[r²SCAN+rVV10] zero-bias MIM junction of FE Hf0.5Zr0.5O2(001) (Pca2_1) with W(110) on both sides, 8 cation planes thick, ordered alloy, bcc W strained to fit the film, abrupt single-domain model, polarization counted from cubic fluorite, with Zr in place of all the outermost cations at its top interface, polarized toward the top interface, planes counted from the interface that the polarization points away from (remark: not checked against measurements): polar cation–anion off-centring along the film normal in cation layer 2 = 0.29 Å, polar cation–anion off-centring along the film normal in cation layer 3 = 0.31 Å, polar cation–anion off-centring along the film normal in cation layer 4 = 0.31 Å, polar cation–anion off-centring along the film normal in cation layer 5 = 0.31 Å, polar cation–anion off-centring along the film normal in cation layer 6 = 0.32 Å, polar cation–anion off-centring along the film normal in cation layer 7 = 0.32 Å
[r²SCAN+rVV10] short-circuited TiN(111)/Hf0.5Zr0.5O2(001)/TiN(111) capacitor with a polar Pca2_1 film and Ti-terminated electrodes, 8 cation planes thick, ordered alloy, rock-salt TiN strained to fit the film, abrupt single-domain model, polarization counted from cubic fluorite, polarized from bottom to top, with one added H atom between cation planes 2 and 3 from the bottom, one per 79 Å², neutral cell, planes counted from the interface that the polarization points away from (remark: not checked against measurements; the defect may be spread over several sites; the film became distorted at an interface): polar cation–anion off-centring along the film normal in cation layer 2 = 0.45 Å, polar cation–anion off-centring along the film normal in cation layer 3 = 0.37 Å, polar cation–anion off-centring along the film normal in cation layer 4 = 0.29 Å, polar cation–anion off-centring along the film normal in cation layer 5 = 0.28 Å, polar cation–anion off-centring along the film normal in cation layer 6 = 0.28 Å, polar cation–anion off-centring along the film normal in cation layer 7 = 0.19 Å